DFT results

When H2O + GeHF2(SiH3) → GeHF2(OH) + SiH4 (in water) (solutes in molecular (undissociated) form, 1 M in pure water, implicit solvation only) is calculated with ωB97M-V/SMD//B3LYP-D4 (remark: checked against only a few measurements), the Gibbs free energy of reaction at 25 °C is -33.4 kJ mol⁻¹ and the electronic reaction energy is -16.5 kJ mol⁻¹. We ran DLPNO-CCSD(T)/CBS//B3LYP-D4 plus ωB97M-V/SMD solvation on SiF(SiH3)3 + H2O → HF + Si(OH)(SiH3)3 (in water) (solutes in molecular (undissociated) form, 1 M in pure water, implicit solvation only) (remark: checked against only a few measurements; the continuum hydrates HF too weakly) and found that its Gibbs free energy of reaction at 25 °C is 30.8 kJ mol⁻¹. We ran LC-ωPBE-D3(BJ)/SMD//B3LYP-D4 on the aqueous reaction H3PO4 + GeF(OH)2(OSiH3) → P(O)(OH)2(OGeF(OH)2) + SiH3(OH) (undissociated molecules at 1 mol/L in pure water, no explicit solvent) (remark: checked against only a few measurements) and found that its Gibbs free energy of reaction at 25 °C is 8.5 kJ mol⁻¹. When the aqueous reaction CH3COOH + SiF(NH2)2(NHSiH3) → SiF(NH2)2(OC(O)(CH3)) + SiH3(NH2) (undissociated molecules at 1 mol/L in pure water, no explicit solvent) is calculated with LC-ωPBE-D3(BJ)/SMD//B3LYP-D4 (remark: checked against only a few measurements), the Gibbs free energy of reaction at 25 °C is -13.6 kJ mol⁻¹. When H2O + GeH(OH)3 → H2 + Ge(OH)4 (in water) (solutes in molecular (undissociated) form, 1 M in pure water, implicit solvation only) is calculated with PBE0-D3(BJ)/SMD//B3LYP-D4 (remark: checked against only a few measurements), the Gibbs free energy of reaction at 25 °C is -10.3 kJ mol⁻¹. We ran r2SCAN-D4/SMD//B3LYP-D4 on the aqueous reaction H3PO4 + Si(OH)3(OSi(OH)2(OSi(OH)3)) → Si(OH)2(OSi(OH)3)(OP(O)(OH)2) + Si(OH)4 (undissociated molecules at 1 mol/L in pure water, no explicit solvent) (remark: checked against only a few measurements) and found that its Gibbs free energy of reaction at 25 °C is 0.4 kJ mol⁻¹. We ran r2SCAN-D4/SMD//B3LYP-D4 on B(OH)2(NHBH2) + H2O → BH2(NH2) + B(OH)3 (in water) (solutes in molecular (undissociated) form, 1 M in pure water, implicit solvation only) (remark: checked against only a few measurements) and found that its Gibbs free energy of reaction at 25 °C is -48.3 kJ mol⁻¹. We ran r2SCAN-D4/SMD//B3LYP-D4 on the aqueous reaction HOCl + SiH2(SiH3)2 → HCl + SiH(OH)(SiH3)2 (undissociated molecules at 1 mol/L in pure water, no explicit solvent) (remark: checked against only a few measurements) and found that its Gibbs free energy of reaction at 25 °C is -313.4 kJ mol⁻¹. We ran PBE0-D3(BJ)/SMD//B3LYP-D4 on Br2 + GaCl2(SbH2)(H2O) → SbH2Br + GaBrCl2(H2O) (in water) (solutes in molecular (undissociated) form, 1 M in pure water, implicit solvation only) (remark: checked against only a few measurements) and found that its Gibbs free energy of reaction at 25 °C is -235.3 kJ mol⁻¹. When H2O + Y(OH)2(OSi(OH)3)(H2O) → Si(OH)4 + Y(OH)3(H2O) in aqueous solution (solutes in molecular (undissociated) form, 1 M in pure water, implicit solvation only) is calculated with LC-ωPBE-D3(BJ)/SMD//B3LYP-D4 (remark: checked against only a few measurements), the Gibbs free energy of reaction at 25 °C is 27.3 kJ mol⁻¹. We ran ωB97M-V/C-PCM//B3LYP-D4 on H2O + SiH(OH)2(SiH3) → Si(OH)3(SiH3) + H2 (in water) (solutes in molecular (undissociated) form, 1 M in pure water, implicit solvation only) (remark: checked against only a few measurements) and found that its Gibbs free energy of reaction at 25 °C is -98.5 kJ mol⁻¹. We ran PBE0-D3(BJ)/SMD//B3LYP-D4 on the aqueous reaction H3PO4 + Y(OH)2(OY(OH)2(H2O))(H2O) → Y(OH)2(OP(O)(OH)2)(H2O) + Y(OH)3(H2O) (solutes in molecular (undissociated) form, 1 M in pure water, implicit solvation only) (remark: checked against only a few measurements) and found that its Gibbs free energy of reaction at 25 °C is -32.4 kJ mol⁻¹. We ran PBE0-D3(BJ)/SMD//B3LYP-D4 on the reaction H2SO4 + Si(OH)(OSiH3)3 → H2O + Si(OSiH3)3(OS(O)2(OH)) in water (solutes in molecular (undissociated) form, 1 M in pure water, implicit solvation only) (remark: checked against only a few measurements) and found that its Gibbs free energy of reaction at 25 °C is 18.7 kJ mol⁻¹. When the aqueous reaction Si(OH)2(OSiH3)(CH=CH2) + H2O → Si(OH)3(CH=CH2) + SiH3(OH) (solutes in molecular (undissociated) form, 1 M in pure water, implicit solvation only) is calculated with ωB97M-V/C-PCM//B3LYP-D4 (remark: checked against only a few measurements), the Gibbs free energy of reaction at 25 °C is 6.1 kJ mol⁻¹. When the aqueous reaction Si(OCH3)3(CH=CH2) + H2O → Si(OH)(OCH3)2(CH=CH2) + CH3OH (undissociated molecules at 1 mol/L in pure water, no explicit solvent) is calculated with r2SCAN-D4/SMD//B3LYP-D4 (remark: checked against only a few measurements), the Gibbs free energy of reaction at 25 °C is -9.0 kJ mol⁻¹. We ran DLPNO-CCSD(T)/CBS//B3LYP-D4 plus ωB97M-V/SMD solvation on H2O2 + Al(OH)2(OAl(OH)2(H2O))(H2O) → Al(OH)2(OOH)(H2O) + Al(OH)3(H2O) in aqueous solution (solutes in molecular (undissociated) form, 1 M in pure water, implicit solvation only) (remark: checked against only a few measurements) and found that its Gibbs free energy of reaction at 25 °C is 48.1 kJ mol⁻¹. We ran PBE0-D3(BJ)/SMD//B3LYP-D4 on NH2OH + Si(OH)(OSiH3)3 → Si(OH)(ONH2)(OSiH3)2 + SiH3(OH) (in water) (solutes in molecular (undissociated) form, 1 M in pure water, implicit solvation only) (remark: checked against only a few measurements) and found that its Gibbs free energy of reaction at 25 °C is 19.5 kJ mol⁻¹. When Cl2 + Si(OH)(SiH3)3 → SiCl(OH)(SiH3)2 + SiH3Cl (in water) (solutes in molecular (undissociated) form, 1 M in pure water, implicit solvation only) is calculated with ωB97M-V/C-PCM//B3LYP-D4 (remark: checked against only a few measurements), the Gibbs free energy of reaction at 25 °C is -375.5 kJ mol⁻¹. We ran ωB97M-V/C-PCM//B3LYP-D4 on CH3C(O)OOH + SiH(SiH3)2(SiH2OH) → CH3COOH + SiH(SiH3)2(OSiH2OH) (in water) (solutes in molecular (undissociated) form, 1 M in pure water, implicit solvation only) (remark: checked against only a few measurements) and found that its Gibbs free energy of reaction at 25 °C is -514.8 kJ mol⁻¹. We ran ωB97M-V/C-PCM//B3LYP-D4 on SiH(OH)(CH3)(SiH3) + H2O → Si(OH)2(CH3)(SiH3) + H2 (in water) (solutes in molecular (undissociated) form, 1 M in pure water, implicit solvation only) (remark: checked against only a few measurements) and found that its Gibbs free energy of reaction at 25 °C is -91.3 kJ mol⁻¹. When the aq. reaction forming Si(OH)4 plus InF(OH)2(H2O) from HF plus Si(OH)3(OIn(OH)2(H2O)) (solutes in molecular (undissociated) form, 1 M in pure water, implicit solvation only) is calculated with ωB97M-V/SMD//B3LYP-D4 (remark: checked against only a few measurements; the continuum hydrates HF too weakly), the Gibbs free energy of reaction at 25 °C is -30.1 kJ mol⁻¹ and the electronic reaction energy is -13.4 kJ mol⁻¹. When the aqueous reaction H3PO4 + H10O7Si5 (SMILES O[Si]1(O)O[SiH2]O[SiH2]O[SiH2]O[SiH2]O1) → Si(OH)2(OP(O)(OH)2)(OSiH2OSiH2OSiH2OSiH2OH) (solutes in molecular (undissociated) form, 1 M in pure water, implicit solvation only) is calculated with ωB97M-V/C-PCM//B3LYP-D4 (remark: checked against only a few measurements), the Gibbs free energy of reaction at 25 °C is 19.3 kJ mol⁻¹. When the aq. reaction forming Hf(OH)3(OOH) plus Hf(OH)3(NH2) from H2O2 plus Hf(OH)3(NHHf(OH)3) (solutes in molecular (undissociated) form, 1 M in pure water, implicit solvation only) is calculated with DLPNO-CCSD(T)/CBS//B3LYP-D4 plus ωB97M-V/SMD solvation (remark: checked against only a few measurements), the Gibbs free energy of reaction at 25 °C is -73.4 kJ mol⁻¹. When the aqueous reaction HF + Sc(OH)2(OScF2(H2O))(H2O) → ScF3(H2O) + Sc(OH)3(H2O) (undissociated molecules at 1 mol/L in pure water, no explicit solvent) is calculated with LC-ωPBE-D3(BJ)/SMD//B3LYP-D4 (remark: checked against only a few measurements; the continuum hydrates HF too weakly), the Gibbs free energy of reaction at 25 °C is -29.2 kJ mol⁻¹. We ran LC-ωPBE-D3(BJ)/SMD//B3LYP-D4 on H2O2 + GeF2(SiH3)2 → H2O + GeF2(SiH3)(OSiH3) (in water) (solutes in molecular (undissociated) form, 1 M in pure water, implicit solvation only) (remark: checked against only a few measurements) and found that its Gibbs free energy of reaction at 25 °C is -443.6 kJ mol⁻¹. When the aqueous reaction H3PO4 + H10N6OSi4 (SMILES O[Si]12N[SiH]3N[SiH](N[SiH](N3)N1)N2) → H13N6O5PSi4 (SMILES N[SiH]1N[SiH]2N[SiH](N1)N[Si](O)(OP(=O)(O)O)N2) (solutes in molecular (undissociated) form, 1 M in pure water, implicit solvation only) is calculated with ωB97M-V/SMD//B3LYP-D4 (remark: checked against only a few measurements), the Gibbs free energy of reaction at 25 °C is -132.5 kJ mol⁻¹ and the electronic reaction energy is -189.3 kJ mol⁻¹. When the aq. reaction forming Ga(OH)3(H2O) plus SnCl(OH)3 from HCl plus Sn(OH)3(OGa(OH)2(H2O)) (solutes in molecular (undissociated) form, 1 M in pure water, implicit solvation only) is calculated with PBE0-D3(BJ)/SMD//B3LYP-D4 (remark: checked against only a few measurements), the Gibbs free energy of reaction at 25 °C is -58.2 kJ mol⁻¹. When H2O + SiH(SiH3)2(OSiH3) → SiH(OH)(SiH3)(OSiH3) + SiH4 (in water) (solutes in molecular (undissociated) form, 1 M in pure water, implicit solvation only) is calculated with r2SCAN-D4/SMD//B3LYP-D4 (remark: checked against only a few measurements), the Gibbs free energy of reaction at 25 °C is -102.6 kJ mol⁻¹. When the aq. reaction forming Hf(OH)3(OOH) plus Zr(OH)4 from H2O2 plus Zr(OH)3(OHf(OH)3) (solutes in molecular (undissociated) form, 1 M in pure water, implicit solvation only) is calculated with DLPNO-CCSD(T)/CBS//B3LYP-D4 plus ωB97M-V/SMD solvation (remark: checked against only a few measurements), the Gibbs free energy of reaction at 25 °C is 5.3 kJ mol⁻¹. When the aqueous reaction HCl + Sn(OH)3(NHSn(OH)3) → Sn(OH)3(NH2) + SnCl(OH)3 (undissociated molecules at 1 mol/L in pure water, no explicit solvent) is calculated with PBE0-D3(BJ)/SMD//B3LYP-D4 (remark: checked against only a few measurements), the Gibbs free energy of reaction at 25 °C is -76.2 kJ mol⁻¹. We ran DLPNO-CCSD(T)/CBS//B3LYP-D4 plus ωB97M-V/SMD solvation on the reaction H2SO4 + Hf(OH)3(OHf(OH)3) → S(O)2(OH)(OHf(OH)3) + Hf(OH)4 in water (solutes in molecular (undissociated) form, 1 M in pure water, implicit solvation only) (remark: checked against only a few measurements) and found that its Gibbs free energy of reaction at 25 °C is -21.7 kJ mol⁻¹. When SiH2F(GeH3) + H2O2 → H2O + SiHF(OH)(GeH3) (in water) (solutes in molecular (undissociated) form, 1 M in pure water, implicit solvation only) is calculated with PBE0-D3(BJ)/SMD//B3LYP-D4 (remark: checked against only a few measurements), the Gibbs free energy of reaction at 25 °C is -433.1 kJ mol⁻¹.